* bimolecular gas-phase abstraction step H + WCl5 → WCl4 + HCl: ωB97X-D3(BJ) Hirshfeld charge of W in the first product 0.48 e, H–Cl internuclear separation for the new bond in the second-listed product 1.28 Å, Mayer bond order of the second product's new hydrogen–chlorine bond 0.99